DFT results

formula	space group	functional	result
LaMg2InSi	I4mm	r²SCAN	nearest-neighbour In–Si distance 2.62 Å; nearest-neighbour Mg–Si distance 2.75 Å; nearest-neighbour La–Si distance 3.37 Å
C9H11N3O2S	#9	r2SCAN+rVV10	nearest-neighbour H–O distance 0.99 Å; nearest-neighbour H–N distance 1.01 Å; nearest-neighbour C–H distance 1.08 Å; nearest-neighbour C–N distance 1.30 Å; nearest-neighbour C–O distance 1.35 Å; d_NN(C–C) 1.37 Å